Within LDA, BaZrO3 in the perovskite structure with 1 Nb and 1 N substituting for Zr and O, respectively, per 8 f.u. (lowest-energy config. found, stress = 0, SG P4, pseudocubic a ≤ b ≤ c) (remark: not checked against measurements) is found to have a lattice constant a of 4.123 Å, a lattice constant b of 4.123 Å, a lattice constant c of 4.167 Å, a volume per formula unit of 70.84 Å³ and a mean bond angle at the anions that join octahedra of 172.2 degrees.